Compound, Symmetry, System, Functional, Calculated band gap [eV]
YScAlIn3Te6, C2, C2 order with 40% unlike pairs, HSE06, 0.0
Sr2BiTaO6, C2/m, on the lattice of Ba2BiTaO6, HSE06@PBE, 3.7